DFT results

We ran MACE-MPA-0 (machine-learned potential) on the (100) surface of Au4In2SnSb (I4/mmm) (5.6 Å film) and found that its surface energy γ is 0.33 J/m^2.
When Sc2PtPd (P4/mmm) is calculated with GGA-PBEsol, the DOS near E_F (about ±0.4 eV) is 0.671 states/eV per atom.
When Cl at the O position (site 1 of 9) in monoclinic AlGaO₃ (Cm, no. 8) (sublattice concentration 1/27) is calculated with PBEsol+D3(BJ) (remark: doubtful: it includes the strain energy of another functional's geometry), the ΔE_sub is 7.29 eV.
When a neutral interstitial O atom in rhombohedral V₈Ti₅ (R3̄m, no. 166) (simulation box of 52 atoms) is calculated with r²SCAN, the DOS near E_F (about ±0.4 eV) is 1.379 states/eV per atom.
When trigonal VAgK₂Cl₆ (P3̄m1, no. 164) is calculated with DFT-LDA, the DOS near E_F (about ±0.4 eV) is 0.408 states/eV per atom, the spin polarisation of the electronic states near the Fermi level is 99.72 % and the highest spin moment of any atom is 2.134 μ_B.
We ran HSE on the (101̄1) surface plane of rhombohedral Cr₆W₇ (R3̄m, no. 166) (film thickness 8.2 Å) and found that its DOS near E_F (about ±0.2 eV) is 0.614 states/eV per atom.
We ran HSE on Ag at the Ge position in orthorhombic Cu₂GeS₃ (copper germanium sulphide) (Imm2, no. 44) (sublattice concentration 1/5) and found that its DOS near E_F (about ±0.4 eV) is 0.246 states/eV per atom.
We ran bond-order (force field) on triclinic ordered Zn₀.₆₂₅Cd₀.₃₇₅Te (P1, no. 1) and found that its volume is 37.0 Å^3/atom.
We ran SOGGA on the (100) surface of MgZn2S2Se (Imm2) (11.7 Å film) and found that its EA is 3.56 eV.
When the (1 1 0) surface plane of tetragonal Cu₅ScY₄ (P4/mmm, no. 123) (film thickness 4.8 Å) is calculated with r²SCAN, the surface energy γ is 1.17 J/m^2.
We ran GGA-PBEsol on the (1 0 0) surface plane of tetragonal ThAsS (P4/nmm, no. 129) (film thickness 6.0 Å) and found that its workfunction is 3.42 eV.
We ran HSE on orthorhombic CaKClBr₂ (Cmcm, no. 63) and found that its calculated band-gap energy is 5.85 eV.
We ran HSE on monoclinic MgK₂GeS₄ (C2, no. 5) and found that its calculated band-gap energy is 4.14 eV.
When Na2Li2V4Se5S3 (Cm) is calculated with r²SCAN, the volume is 17.0 Å^3/atom.
We ran PET-OMAD-S (machine-learned potential) on the (1 0 0) surface plane of monoclinic W₄Nb (C2/m, no. 12) (film thickness 19.4 Å) and found that its surface energy γ is 3.62 J/m^2.
We ran r²SCAN on tetragonal Cr₂ReO₆ (P4₂/mnm, no. 136) and found that its length of lattice vector a is 4.517 Å, its lattice constant c is 9.012 Å, its crystal density is 6.977 g cm⁻³, its average nearest-neighbor distance is 1.926 Å and its minimum interatomic distance is 1.901 Å. Measurements on it find a = 4.542, c = 8.917 Å (trirutile).